Calculated properties

When the CoMn5(100) surface [Cmmm, no. 65] (5.2 Å film) is calculated with PBEsol (remark: doubtful), the vacuum work function is 4.63 eV.
We ran PBEsol on the Ru3TaTi2(010) surface [Cmmm, no. 65] (19.5 Å film) and found that its vacuum work function is 4.59 eV.
We ran r2SCAN+SOC on the Pd6Ca2Ge3(10-10) surface [P-62m, no. 189] (12.6 Å film) and found that its vacuum work function is 3.64 eV.
We ran r2SCAN+rVV10 on the Pd2MgSr(11-20) surface [R-3m, no. 166] (6.8 Å film) and found that its vacuum work function is 3.52 eV.